First-principles data

Cl hopping between interstitial positions in bulk 2H-WS2 (charge state +1) was studied in RPA+ on HSE06's orbitals (remark: In this method r2SCAN's two structures are level within 0.03 eV, so they probably aren't its own minimum and saddle, and its own barrier may be higher; The program warned of gap_may_close; this method missed its lab check), where its migration barrier (within the (0 0 1) plane) equals 0.00 eV.
C20H12Ag2O4 [C2/c, #15] was studied in r2SCAN+rVV10, where its calculated layer band gap equals 2.71 eV.
A substitutional Al impurity at the Sn site in potassium sodium tin phosphide (K3Na2SnP3) [Cmce, #64] was studied in r2SCAN+rVV10 with HSE06 band edges (remark: further charges may be stable), where its emission width at 300 K (electron capture at charge 0) equals 0.33 eV.
Within r²SCAN, GeS2(0 0 1) surface [I-42d, #122] (a half-occupied layer of Ge termination above 2 S, from the bulk band edges) is found to have an electron affinity of 3.88 eV.
S vacancy in Sr3Te2S [I4/mmm] was studied in HSE06 (remark: further charges may be stable), where its transition level above valence band (+2/+1) equals 1.35 eV, its transition level below conduction band (+2/+1) equals 1.15 eV, its transition level above valence band (+1/0) equals 2.21 eV and its transition level below conduction band (+1/0) equals 0.30 eV.
A substitutional Li impurity at the Cd site in beryllium cadmium tin arsenide (BeCdSn2As4) [I-4, #82] was studied in DD-RSH-CAM, where its transition level above valence band (0/-1) equals 0.02 eV and its transition level below conduction band (0/-1) equals 0.84 eV.
A substitutional O impurity at the N site in gamma-Ge3N4 [Fd-3m, #227] (equilibrated with the crystal's decomposition phases) was studied in r2SCAN with HSE06 band edges (remark: further charges may be stable), where its formation energy with Fermi level at valence band top (charge +1) equals -1.46 eV and its formation energy with Fermi level at valence band top (charge -1) equals 5.34 eV.
The (10-11) surface of 2H-CuScO2 [P63/mmc] (ending in half a plane of Sc over O) was studied in r²SCAN, where its empty surface states below conduction bottom equals 0.79 eV and its tensile surface stress averaged over directions equals 0.0 N/m.
Within r2SCAN with HSE06 band edges, a substitutional Cl impurity at the O site in Li2GeO3 [Cmc2_1, #36] (8b position, fractional coordinates 0.15, 0.18, 0.4) is found to have a transition level above valence band (+1/-1) of 4.20 eV and a transition level below conduction band (+1/-1) of 1.47 eV.
Within r2SCAN with HSE06 band edges, a substitutional Li impurity at the Cd site in magnesium cadmium oxide (Mg2CdO3) [P-3m1, #164] is found to have a unpaired electrons (charge +1) of 0.00, a unpaired electrons (charge 0) of 1 and a unpaired electrons (charge -1) of 0.00.
Within r²SCAN, the (10-11) facet of strontium iridium phosphide (SrIr2P2) [P3_221, #154] (SrIr termination above P, from the bulk band edges) is found to have an ionization energy of 3.34 eV.
The (10-11) facet of iron niobium sulfide (FeNb3S6) [P6_322, #182] (S termination above S, Nb, S, S, Nb, S, S, Nb, S and Fe) was studied in r²SCAN, where its work function equals 5.10 eV.
Interstitial W in wurtzite GaN was studied in DD-RSH-CAM (remark: further charges may be stable), where its transition level above valence band (+2/+1) equals 3.45 eV and its transition level below conduction band (+2/+1) equals 0.19 eV.
Within r2SCAN+rVV10 with HSE06 band edges, a substitutional N impurity at the O site in SnHPO4 [P2_1/c, #14] (Wyck. 4e, frac. coords [0.49, 0.08, 0.77]) (remark: further charges may be stable) is found to have a transition level above valence band (0/-1) of 1.47 eV and a transition level below conduction band (0/-1) of 2.98 eV.
The (110) surface of BaPtAs [P213] (ending in Ba over BaPtAs) was studied in r2SCAN+rVV10, where its tensile surface stress averaged over directions equals 0.6 N/m.
Within r2SCAN with HSE06 band edges, a substitutional Dy impurity at the Cd site in magnesium cadmium zinc oxide (Mg6CdZnO8) [P4/mmm, #123] (defect formation energy minimized over growth conditions) (remark: further charges may be stable) is found to have a formation energy with Fermi level in mid gap of 0.76 eV.
Within r²SCAN, YAlGeO5(1 0 0) surface [Pbam, #55] (2 O termination above Ge, 2 O, Y and Al2O2) is found to have a surface energy of 2.06 J/m².
The (10-12) surface of CaCO3 [P321] (ending in O over CaCO) was studied in r²SCAN, where its surface energy equals 0.51 J/m². When CaCO3 (R-3c) is measured, the surface energy is 0.23 J/m² (single crystal, solid-vapour).
Within r2SCAN+rVV10 with HSE06 band edges, a substitutional Re impurity at the Mo site in ordered W0.875Mo0.125Se2 [P-6m2, #187] is found to have an emission width at 300 K (hole capture at charge 0) of 0.24 eV.
A random solid solution of Sc0.5Y0.5B12 [Fm-3m, #225] was studied in r²SCAN, where its mixing energy equals 0.9 meV/atom, its interaction parameter equals 0.048 eV per shared site, its density equals 3.17 g/cm³ and its volume above Vegard's law equals 0.0 %.
The (1 0 0) facet of lead palladium bromide (Pb2PdBr6) [P2_1/c, #14] (Br termination above Pb, from the bulk band edges) was studied in HSE06, where its ionization energy equals 7.28 eV.
Sb3AsS6(0 1 0) surface [Pmc2_1, #26] (S termination above As, S, S and Sb) was studied in r2SCAN+rVV10, where its outer atoms move out from slab middle (S) equals 0.17 Å.
Within r²SCAN, a random solid solution of BaTi0.25Nb0.75O3 [Pm-3m, #221] is found to have a formation energy of -3.20 eV per atom.
F on S's site in CdSbS2Cl [Pnma] (site 4c at 0.05 0.25 0.61) was studied in r2SCAN with HSE06 band edges (remark: further charges may be stable), where its transition level above valence band (+1/-1) equals 1.91 eV and its transition level below conduction band (+1/-1) equals 0.50 eV.